Within r2SCAN, with a core hole, LiCaSb2 (P4/nmm, #129) (element: Sb) is found to have an average Sb 3d5/2 binding energy (core-hole method) of 526.72 eV and a largest Sb 3d5/2 core-level shift between any two sites of 1.23 eV.